DFT results

compound  space group  theory  remark  bulk modulus [GPa]
Mg2SnGeN4  Pc, no. 7  PET-OMAD-S+D3(BJ) (machine-learned potential)  -  145
YZnNiGe2  I-4m2, no. 119  DFT (PBEsol)  -  113
ZrPd2In  P63/mmc, no. 194  DFT (PBEsol)  -  152
Ga3BN2As2  Cm  DFT (PBEsol)  -  118
BaSrAg2As2  P-3m1, no. 164  PET-OMAD-S (machine-learned potential)  -  51
Ti7TaC4  R3m, no. 160  hybrid DFT (HSE06)  -  162
ordered VSi0.5Ge0.5  P21, no. 4  hybrid DFT (HSE06)  -  185
Ba2MgCdPt4In2  C222, no. 21  DFT (r2SCAN)  -  79
Ni2TaAl3  Cmmm, no. 65  DFT (PBEsol)  -  163
ReFe4  I4/mmm  PET-OMat-S (machine-learned potential)  -  198
VW2MoSi8  P4/mmm, no. 123  PET-OMat-S (machine-learned potential)  -  199
PtSbTe  Pmn21  MACE-MPA-0 (machine-learned potential)  -  86
BaLaTeS  C2/m, no. 12  hybrid DFT (HSE06)  -  50
NaTlTeSe4  Cm, no. 8  MACE-MPA-0 (machine-learned potential)  -  17
SrZn2O3  Immm, no. 71  rigid-ion Morse (force field)  -  125
CuPdAg4  Pmmm, no. 47  hybrid DFT (HSE06)  -  104
SrHfP2O8  C2/m  MACE-MPA-0 (machine-learned potential)  -  62
SrCaPd2O6  Amm2, no. 38  DFT (PBEsol)  -  152
CsHgBrICl  P21/m, no. 11  DFT (PBEsol)  -  6
PtPb2  Fm-3m, no. 225  DFT (PBEsol)  -  83
TaWMo2N4  Amm2  DFT (PBEsol)  -  376
PbSi3O8  P2/m  DFT (r2SCAN)  -  251
In4NP2As  P-4m2  DFT (PBEsol)  -  74
Nb3Ta  Fm-3m  PET-MAD-S 1.6 (machine-learned potential)  -  112
FeMo3Al2  P3m1, no. 156  MACE-MPA-0 (machine-learned potential)  not the ground state  172
HfZrSnS6  P312  HSE06+D3(BJ)  -  43
CaMgNb2B8  Immm, no. 71  PET-OMat-S (machine-learned potential)  -  198
Pt5Al3  Cmmm  PET-OMat-S (machine-learned potential)  -  197
CaZn2Al2  P4/mmm, no. 123  hybrid DFT (HSE06)  -  63
Mg2AgPtSb2  P-4m2, no. 115  DFT (r2SCAN)  -  80
HfMnFe6Al4  C2/m  MACE-MPA-0 (machine-learned potential)  -  141
Ag3LuBr6  R3, no. 146  SevenNet-l3i5 (machine-learned potential)  -  34